First-principles data

Ge(111):H with one H on every top-layer Ge atom, after uptake of 0.8 HF per nm², 1.25 nm² surface cell by r²SCAN+rVV10 (remark: a rebuilt layer, which a real surface needn't reach) -> mean net atomic charge (Bader) of added H with 1 Ge neighbours -0.35 e, mean H-Ge bond length for added H bonded to 1 Ge 1.550 angstrom